Calculated properties

Task: estimate the ωB97M-V without VV10//ωB97X-D3(BJ) result for gaseous Y(MeCp)3 (name: tris(methylcyclopentadienyl)yttrium) (remark: not checked against measurements).
Answer: mean static electronic polarizability 33.3 Å³

Task: estimate the r²SCAN+rVV10 result for a freestanding Hf$_{0.5}$Zr$_{0.5}$O$_2$ membrane with (010) faces and 6 cation layers, derived from the polar oIII polymorph (Pca2_1) (polar axis: c, ordering: alternate Hf/Zr planes, surface substitution: O → 2 Cl, count on each face: 1 per 27 Å² cell) (remark: not checked against measurements).
Answer: mean cation Bader charge in cation layer 1 (counted from the surface, mean of both faces) 2.57 e, mean cation Bader charge in cation layer 2 (counted from the surface, mean of both faces) 2.67 e and mean cation Bader charge in cation layer 3 (counted from the surface, mean of both faces) 2.67 e

Q: What does PBEsol on r²SCAN geometries give for interstitial Ru in amorphous Nb$_2$O$_5$ (charge q = +4, E$_F$ − E$_{VBM}$ = E$_g$/2, mean of the per-cell minimum-energy sites) (remark: not checked against measurements; a learned potential made the glass; the glass settled further in some cells)?
A: The solution energy (against bulk Ru) is 0.28 eV and the solution energy (against a free Ru atom) is -7.49 eV.

Q: What does PBEsol on rescaled r²SCAN geometries (VASP) give for sulfur on a silicon site at a coherent twin boundary (CTB) on (111) in Si in Fd$\bar{3}$m (defect charge of 0) (remark: not checked against measurements)?
A: The segregation energy (on the site nearest the fault plane, negative if bound) is 0.019 eV and the segregation energy (on the lowest site near the fault, negative if bound) is -0.129 eV.

Task: estimate the DD-PBE0 on r²SCAN geometries result for interstitial Co in amorphous TiO$_2$ (charge q = +3, average of all cells) (remark: not checked against measurements; a learned potential made the glass; an electronic state is unsure).
Answer: barrier to migrate 10 Å from its lowest site 2.14 eV

Q: What does harmonic transition-state theory on optB88-vdW//rev-vdW-DF2 give for the reaction Ti(Cp)* → Ti(cyclo[CCHCHCHCH])* + H* on Si-terminated C49-TiSi2(021) (axes a < c < b) (remark: the same calculation in rev-vdW-DF2 missed its lab check on barriers)?
A: The log10 of the forward rate constant in s⁻¹ (200 °C) is -8.5, the log10 of the forward rate constant in s⁻¹ (300 °C) is -4.8, the log10 of the forward rate constant in s⁻¹ (400 °C) is -2.2 and the log10 of the backward rate constant in s⁻¹ (300 °C, per site at unit coverages) is -1.7.

Q: What does HISS give for a missing O atom in HfO$_2$ in Pca2$_1$ (on O bonded to 4 Hf at 2.18 Å on average, magnetization 1 μB per cell at charge +1 and 0 μB per cell at charge 0, not the lowest-energy form at charge +1) (remark: such values missed their lab check)?
A: The vertical emission energy if radiative (electron capture at charge +1) is 1.36 eV, the vertical photoionization energy (electron release from charge 0) is 3.56 eV, the vertical emission energy if radiative (hole capture at charge 0) is 3.41 eV and the vertical photoionization energy (hole release from charge +1) is 5.61 eV.

Task: estimate the LAK on r²SCAN geometries result for the F-43m SiGe host with aluminum incorporated at 0.926% of the germanium lattice positions (2.2×10²⁰ cm⁻³) (neutral dopants arranged periodically in an ordered alloy, fixed undoped r2SCAN cell, without spin-orbit interaction) (remark: the same calculation in HSE06 missed its lab check).
Answer: optical effective mass (undoped host with as many holes in rigid bands) 0.304 m_e and unscreened plasma energy (undoped host with as many holes in rigid bands) 0.991 eV

Task: estimate the HSE06 on r²SCAN geometries result for InGaZnO$_4$:Ti (R3m, 25% substitution on the Zn site, [Ti] = 3.1×10²¹ cm⁻³) (non-SOC calculation, crystal with distinct Ga and Zn layers, ordered array of charge-neutral dopants, undoped lattice constants from r2SCAN) (remark: not checked against measurements; dopant states pin the Fermi level, so the carrier count is an estimate).
Answer: Fermi level above the conduction band edge (undoped host with as many electrons in rigid bands) 1.876 eV and density of states at the Fermi level (undoped host with as many electrons in rigid bands) 2.9e+21 per eV per cm³

Q: What does DFT-PBEsol give for shandite (Ni$_3$Pb$_2$S$_2$) (after r2SCAN structural relaxation)?
A: The product ρλ of resistivity and mean free path (constant mean free path, along a) is 40.0 ×10⁻¹⁶ Ω m², the product ρλ of resistivity and mean free path (constant mean free path, along c) is 35.5 ×10⁻¹⁶ Ω m² and the product ρλ of resistivity and mean free path (constant mean free path, from the conductivity's mean over directions) is 38.4 ×10⁻¹⁶ Ω m².

Task: estimate the r²SCAN+rVV10//rev-vdW-DF2 result for the reaction MoOF4* + B* → MoOF3* + BF* on Mo(110) (remark: this method puts whole depositions too far uphill).
Answer: reaction energy (each species adsorbed separately) -0.76 eV

Task: estimate the r²SCAN ΔSCF on r²SCAN+rVV10 geometries result for a surface Ti atom (bonded to 6 N; 3.4 Å below the surface's top heavy atom; one of 12 alike) of TiN(111), with a full layer of O in the places of the next N (remark: its lab check passed, but had no case like this; an idealized termination; its calibration, in a metal, may not carry over).
Answer: core-level Ti 2p3/2 binding energy (from the Fermi level, calibrated to one measured line) 454.65 eV

Task: estimate the ωB97M-V/C-PCM//B3LYP-D4 result for the aqueous cleavage of the Si-Si bond of SiH(OH)-SiH2 in the ring SiH(OH)(SiH2)3 (a cluster model of amorphous silicon) by F⁻ (3 further explicit waters, etchant at 1 mol/L, associative path) (remark: this method missed its lab check).
Answer: Gibbs energy barrier at 25 °C (largest rise from the reactants or any minimum reached first) 32.1 kJ/mol and log10 of the Eyring rate per bond in s⁻¹ (25 °C, 1 mol/L of etchant) 7.2

Q: What does DFT (r2SCAN) give for chlorine substituting for oxygen in amorphous indium gallium zinc oxide (In:Ga:Zn = 1:3:2) (site-averaged value) (remark: a learned potential made the glass; not checked against measurements; some of its traps are shallow in r2SCAN, and may ionise in a larger cell)?
A: The transition level below conduction band (+1/-1) is -0.42 eV.

Q: What does LAK on r²SCAN geometries give for an In atom (bonded to 5 O; 3.35 Å from the defect) at an O vacancy (charge 0; the missing O was bonded to 3 In; nearest metals In at 1.7 Å, In at 2.1 Å, In at 2.3 Å, In at 3.3 Å and In at 4.0 Å) in amorphous In2O3 (remark: such values missed their lab check, which had only other elements; a learned potential made the glass; the structure isn't a minimum in HSE06; it may ionize in a larger cell)?
A: The quadrupole coupling C_Q of ¹¹⁵In is 188 MHz.

Q: What does ωB97M-V//ωB97X-D3(BJ) give for gaseous RhCp(CO) (name: carbonyl(cyclopentadienyl)rhodium) (remark: a ground state's spin is unsure)?
A: The Rh 4d share of the orbital emptied by vertical ionization is 49 %, the C 2p share of the orbital emptied by vertical ionization is 45 %, the O 2p share of the orbital emptied by vertical ionization is 4 % and the root-mean-square radius of the orbital emptied by vertical ionization is 1.9 Å.

Task: estimate the ωB97M-V//ωB97X-D3(BJ) result for the gas-phase dissociative ionization e⁻ + ZrCp(NMe2)2 → ZrCp(NMe2) + NMe2⁺ + 2 e⁻ (remark: not checked against measurements; a ground state's spin is unsure; the ion is taken intact, though it has a lower isomer).
Answer: thermochemical threshold energy at 0 K 12.70 eV

Task: estimate the transition-state theory on ωB97M(2)//PBE0-D3(BJ) result for the gas-phase reaction AsH2(OtBu) → AsH + tBuOH (remark: not checked against measurements; the products need a change of spin).
Answer: log10 of the high-pressure rate constant in s⁻¹ (200 °C) -9.5, log10 of the high-pressure rate constant in s⁻¹ (300 °C) -5.5 and log10 of the high-pressure rate constant in s⁻¹ (400 °C) -2.7

Q: What does ωB97M-V/SMD//B3LYP-D4 with no outer waters give for Cu(H$_2$O)$_6$³⁺ (aq) (triplet state, octahedral geometry)?
A: The HOMO energy is -12.891 eV, the LUMO energy (may be a diffuse state) is -4.329 eV, the continuum solvation energy is -2026.1 kJ/mol and the dipole moment (about the center of mass) is 0.04 D.

Q: What does scalar-relativistic LDA give for a two-atom system of uncharged K and Sb in free space (lowest-lying state found, measured from the free-atom dissociation limit) (remark: not checked against measurements)?
A: The interaction energy (2 Å apart) is 3.210 eV, the interaction energy (2.2 Å apart) is 1.301 eV, the interaction energy (2.4 Å apart) is 0.077 eV, the interaction energy (2.6 Å apart) is -0.692 eV and the interaction energy (2.8 Å apart) is -1.248 eV.

Q: What does r²SCAN on r²SCAN+rVV10 geometries give for a C atom (bonded to H, 2 C and Ru; one of 10 alike) of intact adsorbed RuCp2 on bare a-InGaZnO$_4$ (surface coverage 0.86 nm⁻²) (remark: one small patch, and a learned potential made the glass; a bond of the surface opens)?
A: The Bader charge of C (ground state) is -0.10 e, the Bader charge of C (with the core hole, counting its charge) is -1.23 e, the adsorbate's gain of Bader electrons with the core hole (which overstates the charge transfer) is 0.15 and the range of the initial-state C 1s shifts over the like atoms (highest less lowest) is 0.36 eV.

Q: What does PBEsol ΔSCF on r²SCAN+rVV10 geometries give for a C atom (bonded to 3 H and C) of intact adsorbed acetic acid on uncovered (0001) face of cobalt (surface coverage 1.19 nm⁻²) (remark: not checked against measurements; the hole is probably overscreened in this small cell)?
A: The core-level C 1s binding-energy shift (relative to C bonded to 3 H and C in gaseous AcOH, after adding the adsorbate-free surface's work function) is -0.55 eV.

Task: estimate the PBEsol + Landauer transport result for Si substituting for Sc at the Σ3 (112)[1-10] symmetric tilt grain boundary in L12 Al3Sc (areal solute density 0.61 atoms/nm²) (remark: the same calculation in r2SCAN missed its lab check on pure metals' clean boundaries; may not be converged).
Answer: specific resistance added to the clean boundary's 0.040 fΩ m², specific resistance 1.77 fΩ m², mean electron reflection probability 50.0 % and Landauer conductance per area 0.2821 ×10¹⁵ S/m²

Q: What does r²SCAN+rVV10 give for H2O adsorbed on hydroxylated hexagonal La2O3(0001), with 10.0 OH per nm² (coverage 0.83 per nm², intact) (remark: not checked against measurements; one of several forms of this termination; the surface is metastable, as it has a lower form)?
A: The adsorption energy (negative if bound) is -0.96 eV.